Task: estimate the rev-vdW-DF2 on r2SCAN+rVV10 geometries result for one H2 molecule on free-standing graphene with a divacancy (remark: r2SCAN+rVV10 missed its lab check on the few such cases measured; bonds of the sheet break open; one such state, which may not be the lowest).
Answer: energy relative to the free gas (dissociated and chemisorbed) -2.10 eV

Task: estimate the r2SCAN+rVV10 result for Ga,F-codoped polar orthorhombic ZrO₂ (Pca2₁) with Ga on 6.25% of cation sites and F on 3.12% of anion sites (stress-free, one quasi-random Zr30Ga2O62F2 cell, uniform polarization reversal with oxygen crossing the cation planes, through Pbcm).
Answer: average relative displacement of anions and cations on polarization reversal 0.763 angstrom and anion effective charge Z_eff averaged over its displacement -1.96 e

Q: What does r2SCAN give for Hf₀.₇₅Zr₀.₂₅O₂ with the monoclinic P21/c structure, Sc acceptors on 6.25% of the cation sublattice, O-site vacancies (1.56%) providing charge compensation (stress-free, one quasi-random Hf23Zr7Sc2O63 cell) (remark: not checked against measurements)?
A: The mean optical dielectric constant is 4.58.

Q: What does ωB97M-V//ωB97X-D3(BJ) give for the dissociative attachment process e + ZnCl(NiPr₂) → Cl + Zn(NiPr₂)⁻ in the gas phase (remark: not checked against measurements)?
A: The thermochemical onset at 0 K is 3.38 eV.

Q: What does LAK with a full core hole on r2SCAN geometries give for an O atom (neighbours In at 2.07 Å (which has 6 O), In at 2.11 Å (5 O), In at 2.12 Å (5 O)) in amorphous In-Ga-Zn oxide (In:Ga:Zn = 2:1:1) (defect-free, quenched sample 4, 1 eV broadening, energy scale calibrated to ZnO's measured peak) (remark: not checked against measurements; a learned potential made the glass)?
A: The O K-edge absorption cross section at the 1st of 4 peaks is 0.89 Mb, the absolute height of the 2nd of 4 peaks in the oxygen K-edge absorption spectrum is 0.63 Mb, the O K-edge XAS peak height (absolute cross section, 3rd of 4 peaks) is 0.56 Mb and the O K-edge NEXAFS peak height (absolute cross section, 4th of 4 peaks) is 0.51 Mb.

Q: What does ωB97M-V//r2SCAN+rVV10 give for AlCl3 adsorbed on bare GaN(10-10) (coverage 1.01 per nm², intact) (remark: not checked against measurements; counts from the monomer, though the vapour can be largely dimers; at best metastable, as a reacted form is lower in r2SCAN+rVV10)?
A: The electronic adsorption energy ΔE_ads, exothermic negative is -3.59 eV.

Task: estimate the PBE0-D3(BJ)//ωB97X-D3(BJ) result for the gas-phase EI fragmentation pathway In(O)H + e⁻ → InH + O⁺ + 2e⁻ (remark: not checked against measurements).
Answer: thermochemical onset at 0 K 17.07 eV

Q: What does transition-state theory on HSE06-D3(BJ)//r2SCAN+rVV10 give for the reaction O-H* + Hf(NMe2)4 → O-Hf(NMe2)3* + HNMe2 (Hf(NMe2)4 = tetrakis(dimethylamido)hafnium) at a full inhibitor layer of pivalic acid (bound by tBuCOOH + OH* → C5H9O2* + H2O; 2.8 per nm²) on amorphous SiO₂ with 4.1 OH/nm² (1.45 nm² cell, gas at 10 Pa) (remark: not checked against measurements; an unconfirmed saddle; one patch of a glass that a learned potential made; the slab has a lower form; with estimated vibrations)?
A: The log₁₀ of the net reaction rate per surface site (s⁻¹) at 150 °C, side reactions ignored is -7.2, the log₁₀ of the net reaction rate per surface site (s⁻¹) at 250 °C, side reactions ignored is -7.3 and the log₁₀ of the net reaction rate per surface site (s⁻¹) at 350 °C, side reactions ignored is -7.3.

Task: estimate the HISS + one-dimensional multiphonon theory with HSE06 coupling result for interstitial O in InGaZnO4 in P2/m (with its cations ordered, net spin 1 μB at charge -1 and 0 μB at charge -2) (remark: one charge is never the lowest (negative U); from an extrapolated curve; other routes probably dominate; such values missed their lab check badly, and real capture can be far faster).
Answer: direct multiphonon hole capture cross-section at 300 K, charge state -2 3.9e-20 cm²

Q: What does rev-vdW-DF2 give for coherently strained Ir on Pd(110) (remark: the same calculation in r2SCAN+rVV10 missed its lab check on wetting)?
A: The energy per atom to add ML 1, referenced to strain-free bulk metal (negative if wetting) is 1.06 eV, the incremental formation energy per atom of layer 2 vs. unstrained bulk metal is -0.27 eV, the incremental formation energy per atom of layer 3 vs. unstrained bulk metal is 0.22 eV, the areal energy cost of depositing the first monolayer from the bulk metal (negative if favorable) is 1.57 J/m², the cohesive energy per atom of the first monolayer on the substrate, including film–substrate bonding, vs. free atoms (positive = bound) is 6.65 eV and the E_buried − E_overlayer per film atom, for the first monolayer under the top substrate layer is -0.63 eV.

Task: estimate the r2SCAN+rVV10 result for Hf(NEt2)4 adsorbed on bare Cu(111) (coverage 0.67 per nm², intact) (remark: this method missed its lab check).
Answer: electronic adsorption energy ΔE_ads, exothermic negative -1.65 eV

Q: What does HISS give for a Pd substitutional on Hf in monoclinic hafnium dioxide (net spin 1 μB at charge -1 and 0 μB at charge -2, in a metastable form at charge -1) (remark: this method missed its lab check)?
A: The (-/2-) double acceptor level above the valence band is 2.45 eV and the (-/2-) double acceptor level below the conduction band is 4.12 eV.

Task: estimate the harmonic transition-state theory on RPBE//rev-vdW-DF2 result for the dissociation of adsorbed CHNH into adsorbed HCN and H on Ru(101̄5).
Answer: log10 k_f(200 °C) in s⁻¹ 2.9, log10 k_f(300 °C) in s⁻¹ 4.7, log10 k_f(400 °C) in s⁻¹ 6.0 and log10 k_b (s⁻¹ per site, unit coverages) at 300 °C 0.4

Q: What does scalar-relativistic LDA give for an isolated system of one neutral indium atom and one neutral tellurium atom (lowest electronic state found, relative to the separate atoms) (remark: not checked against measurements)?
A: The pair potential V(r) at r = 0.8 Å is 716.6 eV, the pair potential V(r) at r = 0.9 Å is 456.7 eV, the pair potential V(r) at r = 1 Å is 288.6 eV, the pair potential V(r) at r = 1.1 Å is 182.6 eV, the pair potential V(r) at r = 1.2 Å is 116.4 eV and the pair potential V(r) at r = 1.3 Å is 74.85 eV.

Q: What does r2SCAN give for a Zn atom (bonded to 4 O; 3.29 Å from the defect) at interstitial H (charge +1; as a hydroxyl; nearest metals Ga at 2.5 Å, Zn at 2.5 Å, Zn at 2.6 Å, Zn at 2.7 Å and In at 2.8 Å) in a-In–Ga–Zn–O with cation ratio In:Ga:Zn = 1:1:4 (remark: such values missed their lab check; a learned potential made the glass)?
A: The nuclear quadrupole coupling constant C_Q of ⁶⁷Zn is 19.3 MHz and the EFG asymmetry parameter η is 0.68.

Task: estimate the ωB97M-V//r2SCAN+rVV10 result for the etch reaction LaCl3(s) + TMEDA(g) → LaCl3(TMEDA)(g) (TMEDA = tetramethylethylenediamine) of LaCl₃(s) in P63/m (remark: only r2SCAN+rVV10 has a lab check's verdict).
Answer: energy change of the overall reaction per etched atom 1.47 eV